The (001) surface of Ta4InTe4Se4 (F-43m) (5.6 Å film) was studied in DFT-r2SCAN, where its workfunction equals 4.68 eV.